formula; system; theory; remark; vertical CTL from q = 0 to q = -1 with respect to the GaN VBM [eV]; lattice relaxation energy following the vertical 0 → -1 transition [eV]; vertical CTL from q = -1 to q = 0 with respect to the GaN VBM [eV]; lattice relaxation energy following the vertical -1 → 0 transition [eV]; ΔQ (0/-1) [amu^½ Å]
N dangling bond (backed by two Si) near the interface of Si3N4 on GaN(1-100); 1.5 angstroms inside the Si3N4 (amorphous) from interface 1; HSE06; "one site in one model; this method missed its lab check"; 3.41; 1.06; 1.42; 0.93; 2.3